DFT results

DFT-PBEsol predicts that InMnVCl₆ (P312) has an elastic constant C13 of 12.94 GPa, an elastic constant C33 of 15.85 GPa, an elastic constant C44 of 9.46 GPa, a Poisson's ratio (Hill average) of 0.290, a longitudinal speed of sound in a polycrystal of 3.154 km/s and a transverse speed of sound in a polycrystal of 1.716 km/s.